DFT results

formula	space group	functional	remark	energy of mixing from Y2Si2O7 and Y2Ge2O7 in the P21/m structure [meV/atom]
Y4SiGe3O14	Pm	HSE06 hybrid DFT	doubtful: it includes the strain energy of another functional's geometry	1.942